Simulation summary

ordered W₀.₅Mo₀.₅N (#187), P6̄m2 ordering, 6% unlike pairs by SCAN (remark: doubtful: it includes the strain energy of another functional's geometry) → heat of formation -0.33 eV per atom
In5PS4Cl2 (Amm2) by PET-MAD-S 1.6 (machine-learned potential) (remark: without LO-TO splitting) → top zone-centre optical mode 520 cm^-1